Task: estimate the LAK with a full core hole on r²SCAN geometries result for the mean spectrum of 8 random O atoms in amorphous In-Ga-Zn oxide (In:Ga:Zn = 3:2:1) (defect-free, quenched sample 3, 1 eV broadening, energy scale calibrated to ZnO's measured peak) (remark: such values missed their lab check; a learned potential made the glass).
Answer: O K-edge absorption threshold (taken at a cross-section of 0.25 Mb) 532.00 eV, normalized first moment of the O K-edge XAS spectrum over 528–548 eV 538.54 eV, O K-edge NEXAFS peak position (1st of 2) 534.0 eV and O K-edge XAS peak position (peak 2 of 2) 538.2 eV